Calculated properties

* OH⁻-mediated Si–N bond breaking in the Si(NH2)3-NH2 cluster model of silicon nitride in water, 6 added explicit waters, c(etchant) = 1 mol/L, along the associative path: PBE0-D3(BJ)/SMD//B3LYP-D4 (remark: this method missed its lab check; in ωB97M-V/SMD it lies below a neighboring minimum, so is no barrier from that side) Gibbs energy ΔG of transition state 2 (transfer of hydrogen) relative to the infinitely separated reactants at 25 °C 19.0 kJ mol⁻¹, Gibbs free energy change from the isolated reactants to the third transition state (coupled Si-N cleavage and H transfer) at 25 °C 6.6 kJ mol⁻¹
* aqueous-phase cleavage of the SiH2-Si backbond by HF on an edge of the H-capped Si10 cage model of Si(100), 3 added explicit waters, c(etchant) = 1 mol/L, along the associative path: r²SCAN-D4/SMD//B3LYP-D4 (remark: this method missed its lab check; no saddle was found, so a constrained structure stands in for it) free energy of the second transition state (Si–Si bond breaking) with respect to the isolated reactants at 25 °C 97.6 kJ mol⁻¹